bare TiN(100), reaction C12H28NSi* → CH3* + C11H25NSi* at a full inhibitor layer of (dimethylamino)dimethyl(octyl)silane (bound by SiMe2(nOct)(NMe2) → SiC12H28N* + ½ H2; 1.1 per nm²), 1.78 nm² cell; transition-state theory on r²SCAN+rVV10 (remark: this method missed its lab check on layers' densities and losses; a higher saddle may lie on the way; the products may lie far above their lowest places; the saddle may be that of another motion; with estimated vibrations); log10 of the rate constant of the reverse reaction in s⁻¹ at 250 °C 12.5
SiO2 (amorphous, dried, strained exposed Si, 1.4 free OH/nm²), reaction Ru(EtCp)2 → RuC14H17* + H* (Ru(EtCp)2 = bis(ethylcyclopentadienyl)ruthenium) at a full inhibitor layer of butanethiol (bound by BuSH → C4H9S* + H*; 0.7 per nm²), 1.45 nm² cell; rev-vdW-DF2//r²SCAN+rVV10 (remark: not checked against measurements; from a constrained structure, not a true saddle; one patch of a glass that a learned potential made; the slab has a lower form); apparent barrier (transition state vs. separated reactants) 1.08 eV; activation energy E_a referenced to the adsorbed state 1.90 eV
OH-terminated amorphous HfO2 (6.7 OH nm⁻²), reaction CoCp(CO)2 → Co(C5H5)(CO)* + CO (CoCp(CO)2 = dicarbonyl(cyclopentadienyl)cobalt), 1.19 nm² cell, gas at 10 Pa; transition-state theory on optB88-vdW//r²SCAN+rVV10 (remark: r2SCAN+rVV10 missed its lab check on sticking probabilities; a higher saddle may lie on the way; one patch of a glass that a learned potential made; other bonds change too; the saddle may be that of another motion); log10 of the net turnover frequency in s⁻¹ at 150 °C, neglecting competing reactions -8.0; log10 of the net turnover frequency in s⁻¹ at 250 °C, neglecting competing reactions -6.7; log10 of the net turnover frequency in s⁻¹ at 350 °C, neglecting competing reactions -5.7; log10 of the net turnover frequency in s⁻¹ at 450 °C, neglecting competing reactions -5.0
bare W(110), tetrakis(dimethylamido)zirconium adsorbed on a full inhibitor layer of butanethiol (bound by BuSH → C4H9S* + ½ H2; 6.1 per nm²), less one molecule per cell,, 1.48 nm² cell, gas at 10 Pa; transition-state theory on optB88-vdW//r²SCAN+rVV10 (remark: not checked against measurements; the reference layer relaxed to a lower form; with estimated vibrations); log10 of the equilibrium site occupancy (fraction of sites) by the intact molecule at 250 °C, neglecting reactions -7.3